Calculations on orthorhombic Mn₅Pt intermetallic (space group Cmmm, No. 65) with PBEsol+DMFT yield a largest lasting moment of a d shell in the paramagnet of 1.969 μB, a largest instantaneous moment of a d shell of 2.730 μB and a mass enhancement of the quasiparticles of 3.162.